Simulation summary

[DFT-r2SCAN] low-density non-crystalline InGaZnO4 (mass density 5.53 g/cm³), O atom (bonded to 2 In and 1 Zn; 3.03 Å from the defect) at interstitial H (charge -1; as a hydroxyl; nearest metals Ga at 2.4 Å, Zn at 2.5 Å, In at 3.1 Å, Ga at 3.4 Å and Zn at 3.6 Å) (remark: not checked against measurements; a learned potential made the glass; metals trap two of the electrons, and in HSE06 such forms are almost never as stable as charge +1; includes a lasting rearrangement of the glass; without the cell's charged background, about 0.2 eV higher per unit of positive charge; with the core hole its sign may differ): initial-state O 1s binding-energy shift (relative to its element's mean in the defect-free film) = -0.34 eV, initial-state O 1s binding-energy shift (relative to the same atom without the defect) = 0.40 eV